First-principles data

Calculations on SnSi5Ge6 (Pm) with HSE06@PBE yield a calculated maximum gap around the Fermi energy of 0.858 eV and a calculated HOMO-LUMO gap of 0.858 eV.
Calculations on a neutral Ge vacancy in GeSi2N4 (P21/m) (28-atom cell) with HSE06 (remark: doubtful: the moment doesn't fit the electron count, so bands are partly filled on this k-mesh) yield a calculated maximum gap around the Fermi energy of 3.354 eV, a calculated HOMO-LUMO gap of 0.000 eV, a total spin moment per cell of 3 Bohr magnetons and a highest spin magnetic moment among all atomic sites of 0.794 Bohr magnetons.
Calculations on the hafnium nickel germanide HfNiGe (I-4m2, tetragonal) (biaxially strained by +2% in the ordered crystal's own (001) plane) with HSE06 yield a calculated maximum gap around the Fermi energy of 0.530 eV and a calculated HOMO-LUMO gap of 0.530 eV.
With PBEsol, we obtain for P substituting for Ge (site 6 of 6) in SiGe (P1) (1 in 24) a calculated maximum gap around the Fermi energy of 0.355 eV and a calculated HOMO-LUMO gap of 0.000 eV. In the lab, Si0.5Ge0.5 (alloy, amorphous) shows an optical gap of 1.43 eV (film, hydrogenated a-Si,Ge:H, about 50 at.% Ge, magnetron sputtered, Tauc plot).